r2SCAN+rVV10 on rescaled r2SCAN geometries run on NiSi2 in Fm-3m, H bound to the Ni vacancy, H adjacent to 2 Si (remark: not checked against measurements) finished: binding energy of interstitial H to the vacancy (positive if they attract, without zero-point energy) = 0.68 eV, binding energy of interstitial H to the vacancy (positive if they attract, with zero-point energy from r2SCAN) = 0.65 eV